First-principles data

We ran DFT-r2SCAN on the fluorine-aluminum pair (F_{i}–Al_{Si}) in 4H-SiC (No. 186) (4H polytype, charge 0, Cs symmetry, local vibrational mode: the 4th highest of 4, mostly of atoms other than the defect's F and Al, in a phonon gap) (remark: its lab check passed, but had no case like this) and found that its mode frequency (harmonic) is 701 cm⁻¹ and its wavenumber ν̃ in the harmonic approximation (C-13 rather than C-12 at a site 2.36 Å away from the defect's Al) is 682 cm⁻¹. When the band of the antisymmetric Si-O stretch of O bonded to two Si (mixed with the antisymmetric N-C stretch of CH3 bonded to N; rock of CH3 bonded to N; one mode per cell) at the reacting site after the step O-H* + SiMe2(NMe2)2 → O-SiMe(NMe2)2* + CH4 on a-SiO2 (4.1 OH/nm²) (1.5 nm² cell) is calculated with r²SCAN+rVV10 (remark: such values missed their lab check in r2SCAN+rVV10; one small patch, and a learned potential made the glass; the product may have lower forms), the harmonic normal-mode frequency is 1143 cm⁻¹. When the band of the Ge-H stretch of GeH bonded to three Ge (2 modes per cell) at the reacting site before the step Ge-H* + HfCl4 → Ge-HfCl3* + HCl on Ge(100)-(2×1), with one H on each dimer atom (1.3 nm² cell) is calculated with DFT-PBEsol, the harmonic freq. (intensity-weighted avg.) is 1996 cm⁻¹. When the band of the Hf-O stretch of O bonded to Hf and Si (mixed with the skeletal bend at Si bonded to three C and O; one mode per cell) at the reacting site after the step O-H* + SiMe3Cl → O-SiMe3* + HCl on hydroxylated (-111) surface of monoclinic HfO2 with 2.3 terminal OH/nm² and 2.3 bridging OH/nm² (1.3 nm² cell) is calculated with rev-vdW-DF2 (remark: such values missed their lab check in r2SCAN+rVV10; the product may have lower forms; less sure, as it couples to atoms that were held), the harmonic normal-mode frequency is 408 cm⁻¹.